DFT results

- iridarsenite (iridium diarsenide), at the r²SCAN equilibrium geometry: CAM-B3LYP calculated bandgap 3.6 eV [lab value: optical gap 1.0 eV (300 K, direct, approximate)]
- V2CAs MAX phase: rVV10 formation energy -0.4 eV atom⁻¹
- vacancy-ordered double perovskite cesium tin(IV) iodide: PBE+D3 formation energy -0.9 eV atom⁻¹
- geikielite (magnesium titanate) (R-3, #148): revPBE (remark: the highest polar mode's) transverse optical phonon frequency at the Γ point 677 1/cm